DFT results

cristobalite-like germanium diselenide in I-42d, Ca_Ge | DD-RSH-CAM | nearest-neighbour distance d_NN of Ca (neighbour: Se), charge 0 2.75 Å | off-center distance of the Ca dopant, charge state 0 1.94 Å | nearest-neighbour distance d_NN of Ca (neighbour: Se), charge -2 2.77 Å | off-center distance of the Ca dopant, charge state -2 0.03 Å